DFT results

MnN2Sn in I-42d, no. 122, fixed ZnSnN2 cell by r²SCAN -> mean density of states in a window of roughly ±0.2 eV centred on E_F 0.075 states/eV per atom, spin polarization ratio near the Fermi energy 79.54 %, largest atomic spin magnetic moment 4.087 μ_B
CuP in Cmcm, no. 63, fixed RuP cell by GGA-PBEsol -> mean density of states in a window of roughly ±0.2 eV centred on E_F 0.399 states/eV per atom, orientationally averaged unscreened plasma frequency 6.601 eV, ρ × λ (directional average) 9.759 10⁻¹⁶ Ω m²
AuInNi2 in P4/mmm, no. 123, fixed Pd2AuIn cell by GGA-PBEsol -> mean density of states in a window of roughly ±0.2 eV centred on E_F 0.436 states/eV per atom, largest atomic spin magnetic moment 0.000 μ_B
InNi5 in C2/m, no. 12 by GGA-PBEsol -> mean density of states in a window of roughly ±0.2 eV centred on E_F 1.387 states/eV per atom, spin polarization ratio near the Fermi energy -45.18 %, G_H 70.02 GPa, E_Hill 187.2 GPa, largest atomic spin magnetic moment 0.300 μ_B, Poisson's ratio from the Hill-averaged bulk and shear moduli 0.337
Fe2WZr in P4/mmm, no. 123 by rSCAN -> mean density of states in a window of roughly ±0.2 eV centred on E_F 0.798 states/eV per atom, average Fermi velocity 3.039 10⁵ m/s, spin polarization ratio near the Fermi energy 25.36 %, largest atomic spin magnetic moment 1.769 μ_B
Co2W in Cmcm, no. 63 by LAK -> mean density of states in a window of roughly ±0.2 eV centred on E_F 0.995 states/eV per atom
Ag3Al2La in P6/mmm, no. 191 by HSE -> mean density of states in a window of roughly ±0.2 eV centred on E_F 0.473 states/eV per atom
FeV2 in P-3m1, no. 164 by optB88-vdW -> mean density of states in a window of roughly ±0.2 eV centred on E_F 0.614 states/eV per atom